Simulation summary

r²SCAN gives Zn₂Al (I4/mmm) a density ρ of 5.85 g/cc, a formation energy ΔEcp relative to the most competing phases of 26 meV atom⁻¹, a cohesive energy per atom of 2.15 eV per atom and a density of states at the Fermi level of 0.27 per eV per atom. r²SCAN predicts that NiHf₂S₄ (P-1) has a density ρ of 6.83 g/cc, a formation energy ΔEcp relative to the most competing phases of 8 meV atom⁻¹ and a cohesive energy per atom of 5.71 eV per atom. r2SCAN+rVV10 predicts that BaIr₄Al₅ (P4/nmm) has a density ρ of 9.19 g/cc, a formation energy ΔEcp relative to the most competing phases of 97 meV atom⁻¹, a cohesive energy per atom of 5.91 eV per atom and a density of states at the Fermi level of 0.28 per eV per atom. r2SCAN+rVV10 predicts that Ba4PtSe3 (I4/mmm) has a density ρ of 5.81 g/cc, a formation energy ΔEcp relative to the most competing phases of 52 meV atom⁻¹ and a cohesive energy per atom of 4.85 eV per atom. r²SCAN predicts that LiZr2TaC2S2 (R-3m) has a density ρ of 6.61 g/cc, a cohesive energy per atom of 6.58 eV per atom and a density of states at the Fermi level of 0.154 per eV per atom. r2SCAN+rVV10 gives HgCd₂Se₂S (Cmc2₁) a density ρ of 6.21 g/cc, a formation energy ΔEcp relative to the most competing phases of 29 meV atom⁻¹ and a cohesive energy per atom of 2.54 eV per atom. r²SCAN predicts that BaZr₂Ru₃PtAl₂ (P4/nmm) has a density ρ of 8.18 g/cc, a formation energy ΔEcp relative to the most competing phases of 71 meV atom⁻¹, a cohesive energy per atom of 5.76 eV per atom and a density of states at the Fermi level of 0.37 per eV per atom. r²SCAN predicts that B3AsP2 (Cc) has a density ρ of 3.81 g/cc, a formation energy ΔEcp relative to the most competing phases of 16 meV atom⁻¹ and a cohesive energy per atom of 5.04 eV per atom. r²SCAN gives Li2LaSiN3 (C2/m) a density ρ of 3.75 g/cc, a formation energy ΔEcp relative to the most competing phases of 142 meV atom⁻¹ and a cohesive energy per atom of 4.85 eV per atom. PBEsol predicts that Ta₂AlB₆ (P6/mmm) has a density ρ of 9.42 g/cc, a formation energy ΔEcp relative to the most competing phases of 57 meV atom⁻¹ and a density of states at the Fermi level of 0.26 per eV per atom. r2SCAN+rVV10 gives LiInSiTeSe₃ (P1) a density ρ of 4.37 g/cc, a formation energy ΔEcp relative to the most competing phases of 24 meV atom⁻¹ and a cohesive energy per atom of 3.52 eV per atom. r²SCAN gives Ni8Zn2Si14H (Imm2) (no spin) a density ρ of 5.22 g/cc, a cohesive energy per atom of 4.62 eV per atom and a density of states at the Fermi level of 0.173 per eV per atom. r2SCAN+rVV10 gives Cs₂Rb₁₁Ag₂P₅ (P6₃/mmc) a density ρ of 3.52 g/cc, a formation energy ΔEcp relative to the most competing phases of -2 meV atom⁻¹ and a cohesive energy per atom of 2.09 eV per atom. PBEsol predicts that Y2Ni2In (Cmmm) has a density ρ of 6.91 g/cc, a formation energy ΔEcp relative to the most competing phases of -29 meV atom⁻¹ and a density of states at the Fermi level of 0.56 per eV per atom. r²SCAN gives Zr16Si4C5N15 (P3m1) a density ρ of 6.46 g/cc, a formation energy ΔEcp relative to the most competing phases of 38 meV atom⁻¹, a cohesive energy per atom of 7.03 eV per atom and a density of states at the Fermi level of 0.12 per eV per atom. r2SCAN+rVV10 gives Ga₆Al₇Sb₁₃ (R3) a density ρ of 4.85 g/cc, a formation energy ΔEcp relative to the most competing phases of 3 meV atom⁻¹ and a cohesive energy per atom of 3.33 eV per atom.